Calculated properties

* Li4Na3AgS4 (P-43m, #215): r2SCAN (remark: doubtful: it includes the strain energy of another functional's geometry) mixing energy relative to LiAgS and LiNaS in the F-43m structure 4.042 meV per atom